DFT results

one Fe adatom on the clean monoclinic HfO₂(1̄11) surface (unreacted with the surface) was studied in rev-vdW-DF2 (remark: the same calculation in r2SCAN+rVV10 missed its lab check; rests on an intact structure that is metastable against reacting with the surface), where its atomic binding energy to the surface, referenced to the atom in vacuum (positive if bound) equals 1.77 eV. An O atom (in C8H11O2Si; bonded to C and Si) of the adsorbed product of the step O-H* + SiPh(OMe)3 → O-SiPh(OMe)2* + MeOH on a-SiO₂ with OH coverage of 4.1 nm⁻² (coverage 0.69 × 10¹⁴ cm⁻²) was studied in r²SCAN ΔSCF on r²SCAN+rVV10 geometries (remark: its lab check passed, but had no case like this; one small patch, and a learned potential made the glass; the surface is metastable, as it has a lower form; the product may have lower forms), where its O 1s BE (vs. E_vac of the adsorbate-free surface, one-point calibration to experiment) equals 538.15 eV, its O 1s relative binding energy (substrate line set to zero) equals -0.06 eV, its initial-state component of the O 1s binding energy shift with respect to the substrate line equals -0.27 eV and its O 1s core-level shift from the substrate line (final-state part only) equals 0.21 eV. Within r²SCAN, an In atom (with a share of the trapped electrons; neighbours O at 2.12, 2.15 and 2.23 Å; nearest metal Ga at 2.72 Å; 3.9 Å from the defect) at an O vacancy holding one H (charge -1; as H on metal; the missing O was bonded to 2 In and 1 Ga; nearest metals Ga at 1.8 Å, In at 2.2 Å, In at 2.5 Å, Ga at 3.2 Å and In at 3.5 Å) in amorphous InGaZnO₄ with a low mass density of 5.24 g cm⁻³ (remark: not checked against measurements; a learned potential made the glass; metals trap two of the electrons, and in HSE06 such forms are almost never as stable as charge +1; includes a lasting rearrangement of the glass; without the cell's charged background, about 0.2 eV higher per unit of positive charge; with the core hole its sign may differ) is found to have an In 1s binding energy shift without final-state effects, relative to the In average in the defect-free film of 0.24 eV and an In 1s binding energy shift without final-state effects, relative to the same atom in the absence of the defect of -0.10 eV. The band of the Si-H stretch of SiH bonded to three Si (5 modes per cell) at the reacting site before the step Si-H* + SiMe3(NMe2) → Si-SiMe3* + HNMe2 on H-passivated Si(111) surface with one H bonded to each top-layer Si (slab model with a cell area of 1.2 nm²) was studied in GGA-PBEsol (remark: not checked against measurements; rough, from few k-points), where its total in-plane IR intensity per cell (both components added) equals 0.0 km/mol. Within optB88-vdW//rev-vdW-DF2, NH3 adsorbed on Ru(0001) precovered with 1.9 chd per nm² (1.59 nm² cell, chd: 1,3-cyclohexadiene) (remark: the same calculation in rev-vdW-DF2 missed its lab check on clean surfaces) is found to have a binding energy to the surface (negative if bound) of -0.93 eV.